{"formula": "Al3InP2O10", "sg": "P1", "xc": "revPBE+D3(BJ)", "remark": "doubtful: it includes the strain energy of another functional's geometry", "mixing energy relative to In2PO5 and Al2PO5 in the P-1 structure [meV atom⁻¹]": -128.1}